First-principles data

DFT-r2SCAN run on Ca₂MnO₃ [P3̄m1, trigonal] finished: formation energy = -2.7 eV/atom
PET-OMat-S (machine-learned potential) run on NaPbSeCl [R3m, rhombohedral] finished: formation energy = -1.2 eV/atom
DFT-HSE06 run on Hf2Zr4Ga3N3 [P1] finished: formation energy = -1.2 eV/atom
PET-MAD-S 1.6 (machine-learned potential) run on InAl₄As₄Sb [I4̄m2, tetragonal] finished: formation energy = -0.5 eV/atom
RPA@r²SCAN run on IrNiGe₄ [P4/mmm, tetragonal] finished: formation energy = -0.1 eV/atom
MACE-MPA-0+D3(BJ) (machine-learned potential) run on AgBa₂ReO₆ [Fm3̄m, cubic] finished: formation energy = -2.1 eV/atom
DFT-HSE06 run on MnInSn [I4mm, tetragonal] finished: formation energy = 0.1 eV/atom
r²SCAN+SOC run on Ag₂Cu₅Al [I4/mmm, tetragonal] finished: formation energy = 0.0 eV/atom
DFT-HSE06 run on half-Heusler HfIrAs [F4̄3m, cubic] finished: formation energy = -1.1 eV/atom
DFT-HSE06 run on BaRuIrGe₂ [I4̄m2, tetragonal] finished: formation energy = -0.7 eV/atom
DFT-r2SCAN run on Mg₂VO₄ [C2/m, monoclinic] finished: formation energy = -2.7 eV/atom
r²SCAN+rVV10 run on InAl₃P₂Sb₂ [R3m, rhombohedral] (remark: doubtful: it includes the strain energy of another functional's geometry) finished: formation energy = -0.3 eV/atom